CH3Cl(ads) → CH3(ads) + Cl(ads) on Si-terminated NbSi2(10-12)
functional: rev-vdW-DF2
dTS(C-Cl), breaking bond: 2.39 Å
magnitude of the TS imaginary frequency with the slab atoms held fixed: 307 cm⁻¹
q_Bader(ads) at the TS: -0.45 e
change in forward activation energy on including zero-point energy: -0.11 eV

CH3NHCH/Ni(111) adsorption system
functional: rev-vdW-DF2
minimum adsorbate–surface C–Ni distance: 1.89 Å
minimum adsorbate–surface N–Ni distance: 1.98 Å
longest C-H bond length in the adsorbate: 1.11 Å
longest C-N bond length in the adsorbate: 1.48 Å
intramolecular N–H bond length of the adsorbed species: 1.03 Å